Calculated properties

* MgTiAgIn [P4mm]: PBEsol DOS near E$_{F}$ (about ±0.2 eV) 0.689 states/eV per atom, ⟨v$_{F}$⟩ 3.525 10⁵ m/s, Voigt–Reuss–Hill shear modulus 36.40 GPa, Young's modulus (Voigt–Reuss–Hill average) 94.95 GPa, C11 122.4 GPa, C12 51.49 GPa